Crystal, Space group, System, Functional, Remark, Surface formation energy [J/m^2]
Tl₃PmCl₆, P2₁/c, (111)-oriented surface, r2SCAN+rVV10, -, 0.26
Bi₂Mg₁₆Cd₇Te₂₃, P1, (010)-oriented surface, r2SCAN meta-GGA, -, 0.35
PbHfO₃ (lead hafnate), R3c, (011̄2)-oriented surface, r2SCAN meta-GGA, -, 1.11
InHf₄N₃, P6₃/mmc, (101̄2)-oriented surface, r2SCAN meta-GGA, -, 2.00
Fe6Al7, R-3m, (11-20) surface, r2SCAN meta-GGA, -, 1.78
Ta₃NbNi₂, Cmmm, "(112)-oriented surface, NSP calculation", r2SCAN meta-GGA, -, 2.81
Tc₃Co, P6₃/mmc, "(0001)-oriented surface, NSP calculation", r2SCAN meta-GGA, -, 2.75
CrSiF₆, P1̄, (111̄)-oriented surface, r2SCAN+U+rVV10, -, 0.42
α-Fe₆Ga₅, -, (010)-oriented surface, r2SCAN meta-GGA, -, 1.72
Mg₂Zr₃N₅, C2/m, (103̄)-oriented surface, r2SCAN meta-GGA, -, 1.36
Ni₃InN, Cmcm, "(100)-oriented surface, NSP calculation", r2SCAN meta-GGA, -, 0.98
Sc₂GeO₅, P1̄, (012)-oriented surface, r2SCAN meta-GGA, -, 1.29
HfTaN₃, Ibca, (111)-oriented surface, r2SCAN meta-GGA, -, 1.37
Mg₄In₅, Cmmm, (190)-oriented surface, r2SCAN+rVV10, -, 0.63
La₆Zn₂O₆Te₂Se₃, Imm2, (100)-oriented surface, r2SCAN meta-GGA, -, 0.96
Li₂CdSnSe₄, I4̄2m, (001)-oriented surface, r2SCAN+rVV10, -, 0.48
NaInSe2, R-3m, (10-17) surface, r2SCAN meta-GGA, -, 0.35
IrPt3Si2, I-42d, (001) surface, r2SCAN meta-GGA, -, 2.12
ZnSc4Hf(AsO4)6, Cm, (001) surface, r2SCAN meta-GGA, may be polar, 1.36
Cs₄Bi₂O₅, Cmcm, (021)-oriented surface, r2SCAN+rVV10, -, 0.16
Ni₂Mn₂Th₅N₉, Immm, (001)-oriented surface, r2SCAN+rVV10, -, 1.58
NbMoNi₆, P6̄m2, "(101̄0)-oriented surface, NSP calculation", r2SCAN meta-GGA, -, 2.29
Ba₄Sb₂Te, I4̄2d, (213)-oriented surface, r2SCAN+rVV10, -, 0.63
Na2Sr4(O2)5, C2/m, (201) surface, r2SCAN meta-GGA, -, 0.29